compound; space group; case; theory; remark; result
Ta2Si; I4/mcm, #140; 0.2 at.% excess Si; r2SCAN + dilute-defect thermodynamics; "this method missed its lab check on diffusion in compounds; a lower path may exist"; "effective activation energy for Si-vacancy-mediated diffusion in the basal plane at 300 °C (formation + migration) 11.51 eV; Ea = E_f + Em for diffusion in the ab plane mediated by Si antisite-vacancy pairs at 300 °C, effective value 4.85 eV; Ea = E_f + Em for diffusion in the ab plane mediated by Ta antisite-vacancy pairs at 300 °C, effective value 16.36 eV; effective activation energy for Si interstitial-mediated diffusion in the basal plane at 300 °C (formation + migration) 5.81 eV"
PdSi; Pnma, #62; 0.2 at.% excess Si; PBEsol + dilute-defect thermodynamics; the same calculation in r2SCAN missed its lab check on diffusion in compounds; "apparent activation energy for a-axis diffusion by the Si vacancy mechanism at 300 °C, vacancy formation plus migration 3.03 eV; effective activation energy for Pd interstitial-mediated diffusion along the a axis at 300 °C (formation + migration) 4.46 eV"
TiSi2; Cmcm, #63; 0.2 at.% excess Ti; r2SCAN + dilute-defect thermodynamics; this method missed its lab check on diffusion in compounds; "effective activation energy of Si vacancy diffusion along the c axis at 300 °C (formation + migration) 0.34 eV; effective diffusion activation energy, interstitial Si, c direction, 300 °C, including formation and migration contributions 6.11 eV"
Pd2Si; P-62m, #189; 0.2 at.% excess Pd; r2SCAN + dilute-defect thermodynamics; "this method missed its lab check on diffusion in compounds; a lower path may exist; the crystal distorts easily, so it may depend on the cell"; "effective activation energy for Si-vacancy-mediated diffusion in the basal plane at 300 °C (formation + migration) 2.53 eV; Ea = E_f + Em for diffusion in the ab plane mediated by Si antisite-vacancy pairs at 300 °C, effective value 5.40 eV; effective activation energy for Si interstitial-mediated diffusion in the basal plane at 300 °C (formation + migration) 4.78 eV"
LuSi; Cmcm; 0.2 at.% excess Lu; r2SCAN + dilute-defect thermodynamics; "this method missed its lab check on diffusion in compounds; a lower path may exist"; "effective activation energy for diffusion via Si vacancies along the b axis at 300 °C (formation + migration) 4.70 eV; Arrhenius activation energy of Db for the Lu antisite-vacancy pair at 300 °C, including defect formation and migration 4.12 eV; Arrhenius activation energy of Db for the Si antisite-vacancy pair at 300 °C, including defect formation and migration 11.92 eV; effective diffusion activation energy parallel to b at 300 °C, divacancy mechanism, including formation and migration terms 5.48 eV"
TaSi2; P6222; 0.2 at.% excess Ta; RPBE + dilute-defect thermodynamics; the same calculation in r2SCAN missed its lab check on diffusion in compounds; "effective activation energy of Si vacancy diffusion along the c axis at 300 °C (formation + migration) 1.69 eV; total effective activation energy Qc for diffusion parallel to the c axis by the Ta antisite/vacancy defect pair at 300 °C, sum of formation and migration terms 1.58 eV; effective diffusion activation energy, interstitial Si, c direction, 300 °C, including formation and migration contributions 5.39 eV"
Ti5Si3; P63/mcm, #193; 0.2 at.% excess Si; PBEsol + dilute-defect thermodynamics; "the same calculation in r2SCAN missed its lab check on diffusion in compounds; a lower path may exist"; "effective activation energy for Si-vacancy-mediated diffusion in the basal plane at 300 °C (formation + migration) 7.64 eV; Ea = E_f + Em for diffusion in the ab plane mediated by Si antisite-vacancy pairs at 300 °C, effective value 5.71 eV; Ea = E_f + Em for diffusion in the ab plane mediated by Ti antisite-vacancy pairs at 300 °C, effective value 10.35 eV; effective activation energy for Si interstitial-mediated diffusion in the basal plane at 300 °C (formation + migration) 4.59 eV; effective activation energy for Ti interstitial-mediated diffusion in the basal plane at 300 °C (formation + migration) 5.97 eV"
YSi; Cmcm, #63; 0.2 at.% excess Si; RPBE + dilute-defect thermodynamics; the same calculation in r2SCAN missed its lab check on diffusion in compounds; "effective activation energy of Si vacancy diffusion along the c axis at 300 °C (formation + migration) 4.00 eV; effective activation energy of Y vacancy diffusion along the c axis at 300 °C (formation + migration) 2.71 eV; total effective activation energy Qc for diffusion parallel to the c axis by the Y antisite/vacancy defect pair at 300 °C, sum of formation and migration terms 10.95 eV; effective diffusion activation energy, interstitial Y, c direction, 300 °C, including formation and migration contributions 8.78 eV"
NiSi; Pnma, #62; 0.2 at.% excess Si; RPBE + dilute-defect thermodynamics; the same calculation in r2SCAN missed its lab check on diffusion in compounds; "effective activation energy of Si vacancy diffusion along the c axis at 300 °C (formation + migration) 3.77 eV; effective diffusion activation energy, interstitial Ni, c direction, 300 °C, including formation and migration contributions 4.13 eV; effective diffusion activation energy, interstitial Si, c direction, 300 °C, including formation and migration contributions 2.54 eV"
Zr2Si; I4/mcm, #140; 0.2 at.% excess Si; RPBE + dilute-defect thermodynamics; the same calculation in r2SCAN missed its lab check on diffusion in compounds; "effective activation energy of Si vacancy diffusion along the c axis at 300 °C (formation + migration) 5.36 eV; effective activation energy of Zr vacancy diffusion along the c axis at 300 °C (formation + migration) 4.31 eV; total effective activation energy Qc for diffusion parallel to the c axis by the Zr antisite/vacancy defect pair at 300 °C, sum of formation and migration terms 10.90 eV; effective diffusion activation energy parallel to c at 300 °C, divacancy mechanism, including formation and migration terms 6.92 eV; effective diffusion activation energy, interstitial Si, c direction, 300 °C, including formation and migration contributions 2.59 eV; effective diffusion activation energy, interstitial Zr, c direction, 300 °C, including formation and migration contributions 7.31 eV"
TiSi; Pnma, #62; 0.2 at.% excess Ti; PBEsol + dilute-defect thermodynamics; the same calculation in r2SCAN missed its lab check on diffusion in compounds; "effective activation energy for diffusion via Si vacancies along the b axis at 300 °C (formation + migration) 1.42 eV; effective activation energy for diffusion via Ti vacancies along the b axis at 300 °C (formation + migration) 7.11 eV; Arrhenius activation energy of Db for the Ti antisite-vacancy pair at 300 °C, including defect formation and migration 1.31 eV; effective diffusion activation energy parallel to b at 300 °C, divacancy mechanism, including formation and migration terms 5.23 eV; Q_eff for Si interstitial-mediated diffusion, ∥ b, 300 °C (E_f + Em) 7.42 eV"
HfSi; Pnma; 0.2 at.% excess Si; PBEsol + dilute-defect thermodynamics; the same calculation in r2SCAN missed its lab check on diffusion in compounds; "effective activation energy of Si vacancy diffusion along the c axis at 300 °C (formation + migration) 7.38 eV; total effective activation energy Qc for diffusion parallel to the c axis by the Hf antisite/vacancy defect pair at 300 °C, sum of formation and migration terms 14.15 eV; effective diffusion activation energy, interstitial Si, c direction, 300 °C, including formation and migration contributions 4.73 eV"
LaSi2; I41/amd, #141; 0.2 at.% excess La; PBEsol + dilute-defect thermodynamics; the same calculation in r2SCAN missed its lab check on diffusion in compounds; "effective activation energy for Si-vacancy-mediated diffusion in the basal plane at 300 °C (formation + migration) 0.31 eV; Ea = E_f + Em for diffusion in the ab plane mediated by La antisite-vacancy pairs at 300 °C, effective value 3.12 eV"
IrSi; Pnma, #62; 0.2 at.% excess Si; RPBE + dilute-defect thermodynamics; "the same calculation in r2SCAN missed its lab check on diffusion in compounds; the perfect crystal would probably distort at 0 K; the crystal distorts easily, so it may depend on the cell; may not be converged with the cell's size"; "effective activation energy for diffusion via Si vacancies along the b axis at 300 °C (formation + migration) 4.38 eV; Arrhenius activation energy of Db for the Ir antisite-vacancy pair at 300 °C, including defect formation and migration 8.35 eV; Q_eff for Ir interstitial-mediated diffusion, ∥ b, 300 °C (E_f + Em) 5.05 eV; Q_eff for Si interstitial-mediated diffusion, ∥ b, 300 °C (E_f + Em) 1.85 eV"